Calculated properties

According to DFT-r2SCAN, HfTi2Pd9 (P4/mmm) has a hafnium 5d density of states at the Fermi energy per eV per hafnium atom of 0.14, a titanium 3d density of states at the Fermi energy per eV per titanium atom of 1.17 and a palladium 4d density of states at the Fermi energy per eV per palladium atom of 0.058.